free-standing (100) slab of polar orthorhombic (Pca21) ZrO2 with 6 cation layers, polar axis c, 1×2 cell, bare, doped with 1 Ti for Zr per 51 Å² cell, dopants in the second cation layer by r2SCAN+rVV10 (remark: this method missed its lab check; the doped film is only metastable; includes the doped film's leaving its phase with the dopants in the middle) -> segregation energy ΔE_seg with respect to the slab's middle layers (negative values favour segregation) 0.190 eV per Ti